Simulation summary

| Formula | Space group | Case | Theory | Typical dNN(Cu–Cu) [Å] | Typical distance d(Cu–Ni) to the closest Ni atom [Å] | Typical distance d(Cu–Al) to the closest Al atom [Å] | Typical dNN(Ni–Ni) [Å] | Typical distance d(Ni–Al) to the closest Al atom [Å] | Typical dNN(Al–Al) [Å] |
|---|---|---|---|---|---|---|---|---|---|
| NiAl | Pm-3m | randomly placed Cu atoms on Ni sites, 25.0 per 100 lattice sites, or 50% of the Ni sites | DFT-PBEsol | 2.88 | 2.87 | 2.51 | 2.90 | 2.47 | 2.83 |